First-principles data

Formula, Space group, System, Method, Result
RhAl₃, #221, "Ga incorporated on the Al sublattice, 1/24 substitution", DFT (PBEsol), "near-Fermi-level density of states (DOS, window half-width ≈ 0.4 eV) 0.315 states/eV per atom"
BeCdSSe, #160, "(112̄0) surface plane, film thickness 7.7 Å", PBE0@PBE, calculated minimum vertical band gap 3.972 eV